formula, case, functional, minimum optical phonon frequency ω_min at the Γ point (imaginary modes negative) [cm⁻¹], ⟨ε∞⟩, isotropically averaged refractive index n(λ → ∞), measured
cubic zinc monosulfide, +1.2% biaxial strain in the (001) plane, GGA-PBE, 255.1, 5.937, 2.437, "unstrained ZnS (cubic, F-43m): refractive index 2.36 (polycrystal, at 600 nm, CVD, hot isostatically pressed, multispectral grade); unstrained ZnS (zincblende, F-43m): electronic permittivity 5.14"